First-principles data

tetragonal barium metaplumbate (space group I4/mcm, tetragonal) was studied in PBE, where its formation energy equals -1.7 eV per atom.
Within SevenNet-l3i5 (machine-learned potential), LiScHfZrO6 (space group I-4, tetragonal) is found to have a formation energy of -3.0 eV per atom.
NiSn3Sb (space group P4_2/mnm, tetragonal) was studied in PBE, where its formation energy equals -0.1 eV per atom.
Within LDA, ZnSbS (space group Pnma, orthorhombic) is found to have a formation energy of -0.3 eV per atom.
InAuO (space group P4/mmm, tetragonal) was studied in PBEsol, where its formation energy equals 0.0 eV per atom.
AgReS4 (space group I4_1/amd, tetragonal) was studied in PBE, where its formation energy equals 0.0 eV per atom.
PtNiCu4Ga4 (space group P4mm, tetragonal) was studied in PBE (remark: doubtful: it includes the strain energy of another functional's geometry), where its formation energy equals -0.1 eV per atom.
Ga2AlBAs4 (space group Pm, monoclinic) was studied in PET-OMat-S+D3(BJ) (machine-learned potential), where its formation energy equals -0.1 eV per atom.
Within PBEsol, Sn3STe2 (space group I4/mmm, tetragonal) is found to have a formation energy of -0.3 eV per atom.
Within PBE, Ga3AlB2N6 (space group Cm, monoclinic) (remark: doubtful: it includes the strain energy of another functional's geometry) is found to have a formation energy of -0.5 eV per atom.
WSnS4 (space group P-3m1) was studied in PBE (remark: doubtful: it includes the strain energy of another functional's geometry), where its formation energy equals -0.3 eV per atom.
Within PET-OMat-S (machine-learned potential), Li4Mn4PAs3 (space group P4mm, tetragonal) is found to have a formation energy of -0.5 eV per atom.
Within MACE-MPA-0+D3(BJ) (machine-learned potential), Sb2GeO5 (space group Cmc2_1, orthorhombic) is found to have a formation energy of -1.6 eV per atom.
BeSiCO (space group Amm2, orthorhombic) was studied in PBE+D3 (remark: doubtful: it includes the strain energy of another functional's geometry), where its formation energy equals -0.9 eV per atom.
Ga2NP (space group P3m1, trigonal) was studied in PET-OMat-S (machine-learned potential), where its formation energy equals -0.2 eV per atom.
Within optB88-vdW, NbMo3Te8 (space group Pm, monoclinic) (remark: doubtful: it includes the strain energy of another functional's geometry) is found to have a formation energy of -0.2 eV per atom.
Within SCAN, MgZn7Te8 (space group Pm) (remark: doubtful: it includes the strain energy of another functional's geometry) is found to have a formation energy of -0.5 eV per atom.
ZrTi9Ge6 (space group Amm2, orthorhombic) was studied in vdW-DF-cx (remark: doubtful: it includes the strain energy of another functional's geometry), where its formation energy equals -0.8 eV per atom.
Within PBE, FeNi3B4 (space group Pm, monoclinic) (remark: doubtful: it includes the strain energy of another functional's geometry) is found to have a formation energy of -0.3 eV per atom.
Within PBEsol, BaPbTi2O6 (space group Amm2) is found to have a formation energy of -2.8 eV per atom.
Th2Cu (space group I4/mcm, tetragonal) was studied in MACE-MPA-0 (machine-learned potential), where its formation energy equals -0.1 eV per atom.
NiCdIn8 (space group C222, orthorhombic) was studied in SevenNet-l3i5 (machine-learned potential), where its formation energy equals -0.1 eV per atom.
Li2AgBi (space group Fm-3m, cubic) was studied in PBEsol, where its formation energy equals -0.4 eV per atom.
Within PBEsol, AgPSe2 (space group C2/m, monoclinic) (remark: doubtful: it includes the strain energy of another functional's geometry) is found to have a formation energy of 0.0 eV per atom.
Pb2HfTaO6 (space group P4/mmm, tetragonal) was studied in PBEsol, where its formation energy equals -2.4 eV per atom.
AuAg3In3Ga (space group Amm2, orthorhombic) was studied in AM05, where its formation energy equals 0.0 eV per atom.
Sc3InN4 (space group C2/m) (C2/m order with 46% unlike pairs) was studied in PET-MAD-S 1.6 (machine-learned potential), where its formation energy equals -1.6 eV per atom.
Within BLYP, CoPtAl2 (space group P4/mmm, tetragonal) (remark: doubtful: it includes the strain energy of another functional's geometry) is found to have a formation energy of -0.8 eV per atom.
Ta3S2 (space group Aem2) was studied in PBE, where its formation energy equals -0.8 eV per atom.
Sr2NbTiO6 (space group P4/mmm, tetragonal) was studied in PBEsol (remark: doubtful: it includes the strain energy of another functional's geometry), where its formation energy equals -3.1 eV per atom.
Within SevenNet-0 (machine-learned potential), Al4Sb3P (space group Amm2, orthorhombic) (Imm2 order) is found to have a formation energy of -0.2 eV per atom.
BaAl2PbO6 (space group P4/mmm, tetragonal) was studied in MACE-MPA-0 (machine-learned potential), where its formation energy equals -2.3 eV per atom.